First-principles data

We ran RPBE//r²SCAN+rVV10 on the etch step (*Si)2(*SiH)Si• + C2F6(g) → (*Si)2(*SiH)SiF + CF3(CF2)(g) (the dangling bond taking F from C2F6) on Si(100)(2×1) with two H atoms per dimer (one on each Si) (periodic slab with a lateral area of 1.18 nm²) (remark: r2SCAN+rVV10 missed its lab check on barriers; semilocal DFT tends to lower or remove radicals' barriers) and found that its intrinsic activation barrier (referenced to the adsorbed reactants) is 0.91 eV, its ΔE_TS vs. isolated reactants is 1.08 eV, its ΔE‡_rev (adsorbed products → TS) is 1.45 eV and its largest forward energy span between any two states of the reaction profile, including desorption is 1.08 eV.
When the reaction Ni(Me-amd)2(g) → Ni(s) + 2 CH3CHNCH3(g) + 2 HCN(g) + H2(g) (Me-amd: N,N'-dimethylacetamidinate) is calculated with optB88-vdW//rev-vdW-DF2 (remark: this method missed its lab check, putting depositions too far uphill), the electronic energy change of the reaction, ΔE is 2.80 eV, the thermodynamic driving force as ΔG of reaction at 200 °C, each gas at 1 bar is -0.52 eV, the thermodynamic driving force as ΔG of reaction at 300 °C, each gas at 1 bar is -1.12 eV and the thermodynamic driving force as ΔG of reaction at 400 °C, each gas at 1 bar is -1.70 eV.
When the solution-phase equilibrium [Ba(H₃SiO₄)(H₂O)₈]⁺ ⇄ [Ba(H₂SiO₄)(H₂O)₈] + H⁺ (solvent: water) (ligand, in any protonation state: silicate) is calculated with r²SCAN-D4/SMD//B3LYP-D4 with 12 explicit outer waters (remark: the same calculation in ωB97M-V/SMD missed its lab check; the method's mean absolute error on like measurements is 2.6 log units), the acid dissociation constant (pKa) at 25 °C is 6.7.
When a Sc dopant on a Zn site (ScZn) in cubic zinc selenide (Δμ_i = 0 for all elements, relative to the elemental phases) is calculated with rev-vdW-DF2 with HSE06 band edges (remark: not checked against measurements), the formation energy ΔE_f with the Fermi level at the center of the bandgap is -1.52 eV and the energetically most favorable charge state, Fermi level halfway between VBM and CBM is 1 e.
When Pca21 HfO₂ with Se replacing 6.25% of the anions (0 GPa, relaxed Hf₃₂O₆₀Se₄ supercell, single domain, 1-axis on the long axis, 3-axis on the polarization vector as defined from cubic fluorite) is calculated with r²SCAN+rVV10 (remark: not checked against measurements), the elastic tensor component C11 is 348 GPa, the elastic tensor component C22 is 314 GPa, the elastic tensor component C33 is 323 GPa, the elastic tensor component C23 is 134 GPa, the elastic tensor component C13 is 110 GPa and the elastic tensor component C12 is 189 GPa.
We ran r²SCAN+rVV10 on a gain peak (mostly the C-O stretch of CO bonded to Mo; the 2nd highest in wavenumber of 3 such) in the infrared difference spectrum (after less before, reacting groups only, field normal to the surface, 20 cm-1 line width) of the step Mo(CO)6 → Mo(CO)5* + CO* on uncovered (111) face of copper (lateral cell size 0.9 nm²) (remark: not checked against measurements; the product may have lower forms) and found that its per-cell gain in infrared absorption intensity, given as that of one equally tall line is 4.3 km/mol.
When an excess Sn atom in non-crystalline HfO₂ (charge state 0, ground-state site in each structural model, averaged over models) is calculated with DFT-r2SCAN (remark: not checked against measurements; a learned potential made the glass; the glass settled further in some cells), the E_sol (ref. bulk Sn) is 2.45 eV and the E_sol vs. isolated Sn atom is -0.68 eV.
When the N-Re pair (NSe–ReW) in 2H-tungsten diselenide (2H polytype, at the measured lattice, charge 0, atom: Re with 1 N at 2.03 Å and 5 Se at 2.51 to 2.53 Å, part of the defect) is calculated with PBEsol ΔSCF on r²SCAN geometries (remark: such values missed their lab check, which had only other elements; the frozen core may make Re's shifts too large), the Re 4f binding energy minus that of rhenium substituting for tungsten in charge state +1 is -0.23 eV.
When an O atom (bonded to 3 In; 3.61 Å from the defect) at an O vacancy holding one H (charge +1; as H on metal; the missing O was bonded to 2 In and 2 Zn; nearest metals Zn at 2.0 Å, In at 2.1 Å, Zn at 2.1 Å, In at 2.5 Å and Zn at 2.9 Å) in amorphous In-Zn oxide (In:Zn = 1:2) is calculated with HSE06 on r²SCAN geometries (remark: such values missed their lab check; a learned potential made the glass), the nuclear quadrupole coupling constant C_Q of ¹⁷O is 5.30 MHz.
When H loss from SiH₃Cl* to give SiH₂Cl* and H* on the Si-terminated (10-12) facet of TaSi₂ already carrying 15.7 F adatoms per nm² (simulation cell of 1.53 nm² in the surface plane) is calculated with optB88-vdW//rev-vdW-DF2 (remark: the same calculation in rev-vdW-DF2 missed its lab check on clean surfaces' barriers; the surface itself rearranges; the layer rearranges into a lower form than its reference; an adsorbed state may be short-lived; it may split as it lands; the layer has a lower arrangement that the search missed; counts from the reactant's rearranged layer; the top may be too high, as its layer is in a higher form than the reactant's; the search may have missed a lower arrangement of the layer; may include a further rebuilding of the surface; the saddle is mainly another motion than the bond's breaking), the activation energy from the adsorbed reactant is 1.44 eV.
When the reaction Co(CH3C(O)CHC(CH2)O)(acac)* → Co(acac)* + CH3C(O)CHC(CH2)O* on Si-terminated CoSi2(111) (acac: acetylacetonate) is calculated with harmonic transition-state theory on optB88-vdW//rev-vdW-DF2 (remark: the same calculation in rev-vdW-DF2 missed its lab check on barriers; the saddle has no imaginary mode on a rigid slab; the barrier may be too low, as DFT didn't follow the whole path), the log10 of the forward rate coefficient in s⁻¹ at 200 °C is 12.2, the log10 of the forward rate coefficient in s⁻¹ at 300 °C is 12.2, the log10 of the forward rate coefficient in s⁻¹ at 400 °C is 12.2 and the log10 k_b (s⁻¹ per site, unit coverages) at 300 °C is 7.0.
We ran PBE0-D3(BJ)/SMD//B3LYP-D4 on hydrolysis of SiH(CH₃)₂-OSiH₃ at the Si-O bond by H2O with H₃PO₄ as helper, in water (cluster model of a silylated oxide or low-k film) (1 M etchant, 3 more waters treated explicitly, associative channel) (remark: this method missed its lab check; the change with temperature is unreliable) and found that its log10 of the pseudo-first-order Eyring rate constant per bond in s⁻¹ at 80 °C and 1 mol/L etchant is -2.6 and its log10 of the pseudo-first-order Eyring rate constant per bond in s⁻¹ at 160 °C and 1 mol/L etchant is -1.6.
When diffusion of the O vacancy along the Σ5 (310)[001] symmetric tilt grain boundary in rock-salt MgO (charge +2) is calculated with DFT-HSE06 (remark: the same calculation in r2SCAN missed its lab check; no finite-size charge correction), the migration barrier E_m, [001] direction is 1.53 eV, the migration barrier E_m, [1-30] direction is 2.14 eV and the lowest-direction migration energy relative to bulk is -0.64 eV.
When Sc in place of one Mo atom 0.7 Å below the stepped Mo(321) surface is calculated with BEEF-vdW on rescaled rev-vdW-DF2 geometries (remark: the same calculation in rev-vdW-DF2 missed its lab check on pure metals), the E_sub (Sc replacing Mo, solid Sc and Mo as references) is -1.08 eV and the solute segregation energy (zero at the corresponding site 4.0 Å deep, negative where this site is more stable) is -0.93 eV.
We ran PBEsol on HSE06 geometries on the Ca-Cl pair (CaZr–ClO) in monoclinic zirconium dioxide (charge 0, spin 1/2, on the O site with 3 Zr at a mean 2.09 Å, about C1 symmetry, nucleus: Cl with 3 O at 2.43 to 2.68 Å, 3 Zr at 2.48 to 2.87 Å and 1 Ca at 2.59 Å, part of the defect, 2.43 Å from the atom with the most spin) (remark: this charge is never the stable one; the isotropic part lacks core polarization; in a test radical the isotropic part was over 25% off the all-electron value) and found that its ³⁵Cl isotropic HFCC is 45.2 MHz and its b(³⁵Cl) (with A∥ = a + 2b) is 34.1 MHz.
When Ga on In's site in zinc-blende InP (F-43m) (neutral) is calculated with r²SCAN + T-matrix (remark: not checked against measurements), the lowest resonance frequency in phonon scattering from the phase shifts, including broad resonances is 2.9 THz.